Calculated properties

Pt(111) (clean surface), surface Pt atom (bonded to 9 Pt, and to C of the adsorbate; 0.2 Å above the adsorbate-free surface's top heavy atom) beside reacted SiMe3(NHSiMe3) (split into C5H16NSi2 (on Pt) and CH3 (on Pt)), coverage 0.94 per nm² by r2SCAN on r2SCAN+rVV10 geometries (remark: other products may be lower) => Bader charge of Pt (ground state) 0.05 e, Bader charge of Pt (with the core hole, counting its charge) 0.08 e
MoP (P-6m2), substitutional platinum on the molybdenum site by r2SCAN meta-GGA => Bader charge of Pt -0.32 e, magnetic moment of Pt 0 μB, relaxation volume 3.1 Å³, shortest Pt-P distance 2.39 Å, shortest Pt-Mo distance 2.98 Å
monoclinic HfO2(010) between Pt(111) electrodes, Pt atom (bonded to 9 Pt at 2.69 to 2.84 Å; 2.7 Å from the defect's centre; in the electrode's outer plane) at F on O's site (2.4 Å into the monoclinic HfO2(010) from the electrode's outer plane) in a stack by r2SCAN meta-GGA (remark: one small model of the interface) => Bader charge of Pt (ground state) -0.02 e